{"formula": "Cs2KYBr6", "sg": "Fm-3m", "case": "(001) plane strained biaxially by +3.6%", "xc": "HSE06 hybrid DFT", "calculated smallest direct gap [eV]": 5.297, "energy relative to the unstrained cell [meV/atom]": 9.787, "mean in-plane stress, positive in tension [GPa]": 0.956}
{"formula": "ordered Zn0.8Hg0.2S0.8Te0.2", "sg": "Cm", "xc": "MS1", "remark": "doubtful: it includes the strain energy of another functional's geometry", "energy of formation [eV per atom]": -0.58}